[DFT-r2SCAN] V_O with added H near the a-Al2O3/a-SiO2 interface, 0.6 Å deep in a-Al2O3, measured from interface 1 (remark: one site in one model; shallow levels aren't counted; the passivant doesn't stay bonded at the defect; includes a wider rearrangement of the stack; its depth differs with its charge): energetically favored charge state with the Fermi level at the top of the valence band of amorphous Al2O3 = 3 e, most stable charge state when E_F lies at the CBM of a-Al2O3 = -1 e